harmonic transition-state theory on optB88-vdW//rev-vdW-DF2 run on RhH(CO)2(a) → Rh(CO)2(a) + H(a) on RhAl(110)-Al/Rh (remark: the same calculation in rev-vdW-DF2 missed its lab check on barriers) finished: log10(k1/s⁻¹), forward step, T = 200 °C = 11.5, log10(k1/s⁻¹), forward step, T = 300 °C = 11.8, log10(k1/s⁻¹), forward step, T = 400 °C = 12.1, log10 of the backward rate constant in site⁻¹ s⁻¹ at 300 °C and unit coverages = 8.7
harmonic transition-state theory on rev-vdW-DF2 run on reaction W((CH3)3CN)* → W(CH3C(CH2)(CH3)N)* + H* on Si-terminated tetragonal WSi2(112) (remark: this method missed its lab check on barriers) finished: log10(k1/s⁻¹), forward step, T = 200 °C = -5.9, log10(k1/s⁻¹), forward step, T = 300 °C = -2.8, log10(k1/s⁻¹), forward step, T = 400 °C = -0.6, log10 of the backward rate constant in site⁻¹ s⁻¹ at 300 °C and unit coverages = -3.9
harmonic transition-state theory on optB88-vdW//rev-vdW-DF2 run on elementary step SiBrCH3* → SiCH3* + Br* on the Si-terminated (210) surface of TiSi (cell with b < c < a) (remark: the same calculation in rev-vdW-DF2 missed its lab check on barriers) finished: log10(k1/s⁻¹), forward step, T = 200 °C = 10.5, log10(k1/s⁻¹), forward step, T = 300 °C = 10.8, log10(k1/s⁻¹), forward step, T = 400 °C = 11.0, log10 of the backward rate constant in site⁻¹ s⁻¹ at 300 °C and unit coverages = 12.1
harmonic transition-state theory on rev-vdW-DF2 run on conversion of AlCl* + H* to Al* + HCl* over the molybdenum (110) surface (remark: this method missed its lab check on barriers; a lower path, on which other bonds change too, may exist; a much lower path may exist) finished: log10(kf/s⁻¹) at 200 °C, per site at unit coverages = -20.5, log10(kf/s⁻¹) at 300 °C, per site at unit coverages = -14.3, log10(kf/s⁻¹) at 400 °C, per site at unit coverages = -9.9, log10 of the backward rate constant in site⁻¹ s⁻¹ at 300 °C and unit coverages = 3.6
harmonic transition-state theory on rev-vdW-DF2 run on reaction cod* + O* → cyclo[CCH2CH2CHCHCH2CH2CH]* + OH* on Rh(211), cod: 1,5-cyclooctadiene (remark: this method missed its lab check on barriers) finished: log10(kf/s⁻¹) at 200 °C, per site at unit coverages = 2.6, log10(kf/s⁻¹) at 300 °C, per site at unit coverages = 4.4, log10(kf/s⁻¹) at 400 °C, per site at unit coverages = 5.7, log10 of the backward rate constant in site⁻¹ s⁻¹ at 300 °C and unit coverages = 1.1
harmonic transition-state theory on optB88-vdW//rev-vdW-DF2 run on surface reaction TiI4(ads) → TiI3(ads) + I(ads) on C49-TiSi2(021) with Si termination (lattice parameters a < c < b) (remark: the same calculation in rev-vdW-DF2 missed its lab check on barriers; the surface itself rearranges; the saddle has no imaginary mode on a rigid slab; it probably has a faster way to split) finished: log10(k1/s⁻¹), forward step, T = 200 °C = 11.6, log10(k1/s⁻¹), forward step, T = 300 °C = 11.8, log10(k1/s⁻¹), forward step, T = 400 °C = 12.0
harmonic transition-state theory on RPBE//rev-vdW-DF2 run on the reaction CCH2CH2C* + O* → CCH2CHC* + OH* on Ir(211) finished: log10(kf/s⁻¹) at 200 °C, per site at unit coverages = -0.9, log10(kf/s⁻¹) at 300 °C, per site at unit coverages = 1.5, log10(kf/s⁻¹) at 400 °C, per site at unit coverages = 3.3, log10 of the backward rate constant in site⁻¹ s⁻¹ at 300 °C and unit coverages = 3.0
harmonic transition-state theory on RPBE//rev-vdW-DF2 run on AlClF(a) → AlF(a) + Cl(a) on the Al-terminated (100) face of RuAl finished: log10(k1/s⁻¹), forward step, T = 200 °C = 9.1, log10(k1/s⁻¹), forward step, T = 300 °C = 9.8, log10(k1/s⁻¹), forward step, T = 400 °C = 10.3, log10 of the backward rate constant in site⁻¹ s⁻¹ at 300 °C and unit coverages = 10.2
harmonic transition-state theory on r2SCAN+rVV10//rev-vdW-DF2 run on H elimination from cyclo[CH2CH2CH2CHCHCH]* on Ru(10-11) to give chd* + H*, chd: 1,3-cyclohexadiene (remark: the same calculation in rev-vdW-DF2 missed its lab check on barriers) finished: log10(k1/s⁻¹), forward step, T = 200 °C = 13.0, log10(k1/s⁻¹), forward step, T = 300 °C = 13.1, log10(k1/s⁻¹), forward step, T = 400 °C = 13.1, log10 of the backward rate constant in site⁻¹ s⁻¹ at 300 °C and unit coverages = 7.1
harmonic transition-state theory on r2SCAN+rVV10//rev-vdW-DF2 run on loss of one Cl atom from adsorbed SiClCH3 to the surface, forming SiCH3* and Cl*, on Si-terminated MoSi2(112) in the tetragonal phase (remark: the same calculation in rev-vdW-DF2 missed its lab check on barriers) finished: log10(k1/s⁻¹), forward step, T = 200 °C = 8.5, log10(k1/s⁻¹), forward step, T = 300 °C = 9.2, log10(k1/s⁻¹), forward step, T = 400 °C = 9.7
harmonic transition-state theory on optB88-vdW//rev-vdW-DF2 run on splitting of adsorbed SiCl2N(C(CH3)(NCH3))(CH3) into surface-bound SiCl2 and N,N'-dimethylacetamidinate fragments on the NiSi(111) face terminated by both nickel and silicon, Me-amd: N,N'-dimethylacetamidinate (remark: the same calculation in rev-vdW-DF2 missed its lab check on barriers) finished: log10(k1/s⁻¹), forward step, T = 200 °C = 7.6, log10(k1/s⁻¹), forward step, T = 300 °C = 8.7, log10(k1/s⁻¹), forward step, T = 400 °C = 9.4, log10 of the backward rate constant in site⁻¹ s⁻¹ at 300 °C and unit coverages = 5.5
harmonic transition-state theory on r2SCAN+rVV10//rev-vdW-DF2 run on elementary step *MoO → *Mo + *O on the Si-terminated (110) surface of Mo3Si (remark: the same calculation in rev-vdW-DF2 missed its lab check on barriers; the saddle has no imaginary mode on a rigid slab) finished: log10(k1/s⁻¹), forward step, T = 200 °C = 2.8, log10(k1/s⁻¹), forward step, T = 300 °C = 4.5, log10(k1/s⁻¹), forward step, T = 400 °C = 5.8, log10 of the backward rate constant in site⁻¹ s⁻¹ at 300 °C and unit coverages = 10.2
harmonic transition-state theory on optB88-vdW//rev-vdW-DF2 run on formation of SiH3SiH2* and H* from adsorbed Si2H6 on (010)-oriented ScSi with Sc/Si surface termination (Miller indices for c < a < b) (remark: the same calculation in rev-vdW-DF2 missed its lab check on barriers) finished: log10(k1/s⁻¹), forward step, T = 200 °C = 10.7, log10(k1/s⁻¹), forward step, T = 300 °C = 11.1, log10(k1/s⁻¹), forward step, T = 400 °C = 11.5, log10 of the backward rate constant in site⁻¹ s⁻¹ at 300 °C and unit coverages = 7.5, log₁₀ of the surface reaction probability per collision from the gas phase at 300 °C = 0.0
harmonic transition-state theory on r2SCAN+rVV10//rev-vdW-DF2 run on the reaction TaHI4* → TaI4* + H* on Al-terminated Al3Ta(110) (remark: the same calculation in rev-vdW-DF2 missed its lab check on barriers) finished: log10(k1/s⁻¹), forward step, T = 200 °C = 7.5, log10(k1/s⁻¹), forward step, T = 300 °C = 8.4, log10(k1/s⁻¹), forward step, T = 400 °C = 9.1, log10 of the backward rate constant in site⁻¹ s⁻¹ at 300 °C and unit coverages = 9.9
harmonic transition-state theory on r2SCAN+rVV10//rev-vdW-DF2 run on fragmentation Ta(HF)(NH)F4(a) → Ta(NH)F4(a) + HF(a) on (10-11)-oriented ε-TaN with nitrogen termination (remark: the same calculation in rev-vdW-DF2 missed its lab check on barriers; a bond is so stretched that an adsorbate may be little more than its pieces; freeing the products takes more than this barrier; no saddle was found on the path; a reactant or product has no intact minimum) finished: log10(k1/s⁻¹), forward step, T = 200 °C = 12.2, log10(k1/s⁻¹), forward step, T = 300 °C = 12.5, log10(k1/s⁻¹), forward step, T = 400 °C = 12.7
harmonic transition-state theory on RPBE//rev-vdW-DF2 run on bond scission of adsorbed CH3N(CH2)CH2 that gives CH3N(CH)CH2* and H* on nickel (111) finished: log10(k1/s⁻¹), forward step, T = 200 °C = 8.1, log10(k1/s⁻¹), forward step, T = 300 °C = 9.0, log10(k1/s⁻¹), forward step, T = 400 °C = 9.7, log10 of the backward rate constant in site⁻¹ s⁻¹ at 300 °C and unit coverages = 7.5